Calculated properties

Calculations on Ir(100) + 6.8 Br/nm² (adsorbed on the bare surface) (lateral cell area of 1.18 nm²) with r2SCAN+rVV10 (remark: from a provisional projection) yield a mean Br-Ir ICOHP (added Br bonded to 2 Ir) of -2.26 eV and a mean Br-Ir bond order ICOBI (added Br bonded to 2 Ir) of 0.36.